Simulation summary

When a (001) slab of La3NPSb (P2_1/m) (9.2 Å film) is calculated with HSE06, the conduction band minimum below the vacuum level is 2.54 eV.
We ran SCAN0 on a Pb(In) center in ScInS2 (R-3m) (1 in 7) and found that its calculated HOMO-LUMO gap is 0.000 eV.
We ran rev-vdW-DF2 on a neutral V(Te) center in PtSeTe (P3m1) (27-atom cell, from the pure elements) and found that its E_form is 2.29 eV.
We ran SevenNet-0+D3(BJ) (machine-learned potential) on a Ga(Hg) center (site 3 of 3) in Hg3Zn3SeTe5 (Pm) (1 in 6) and found that its energy of substitution is -0.42 eV.